HSE06 hybrid DFT predicts that LuPd2Si (100) (space group Pnma, no. 62) (3.6 Å thick) (remark: doubtful: it includes the strain energy of another functional's geometry) has a surface energy of 1.62 J/m^2.